Computed values

| crystal | symmetry | system | method | remark | result |
|---|---|---|---|---|---|
| monoclinic HfO2 | P21/c | Nb on Hf's site next to Y on Hf's site, charge -1, spin 1/2, about C1 symmetry | HSE06 | - | total spin-up minus spin-down population of the Hf atoms 0.04 electrons; total spin-up minus spin-down population of the Nb atoms 0.77 electrons; total spin-up minus spin-down population of the O atoms 0.20 electrons; total spin-up minus spin-down population of the Y atoms 0.00 electrons |
| hafnon (hafnium silicate) | - | Sn dopant on a Hf site, charge: -1 e, spin state: S = 1/2, approximate point group: -42m (D2d) | r2SCAN on HSE06 geometries | this charge is never the stable one | total spin-up minus spin-down population of the Hf atoms 0.02 electrons; total spin-up minus spin-down population of the O atoms 0.51 electrons; total spin-up minus spin-down population of the Si atoms 0.03 electrons; total spin-up minus spin-down population of the Sn atoms 0.44 electrons |
| monoclinic zirconia | - | pair made of a Hf dopant on a Zr site and a Ti dopant on a Zr site, -1 charge state, S = 1/2, symmetry close to C1 | r2SCAN on HSE06 geometries | - | total spin-up minus spin-down population of the Hf atoms 0.00 electrons; total spin-up minus spin-down population of the O atoms 0.08 electrons; total spin-up minus spin-down population of the Ti atoms 0.87 electrons; total spin-up minus spin-down population of the Zr atoms 0.05 electrons |
| HfZrO4 | Pc | Y on Zr's site next to a vacancy of O, polar orthorhombic phase, Hf and Zr in alternate (001) planes, charge +2, spin 1/2, on the O site with 1 Hf and 2 Zr at a mean 2.11 Å, about C1 symmetry | r2SCAN on HSE06 geometries | - | total spin-up minus spin-down population of the Hf atoms -0.03 electrons; total spin-up minus spin-down population of the O atoms 1.04 electrons; total spin-up minus spin-down population of the Y atoms 0.00 electrons; total spin-up minus spin-down population of the Zr atoms -0.01 electrons |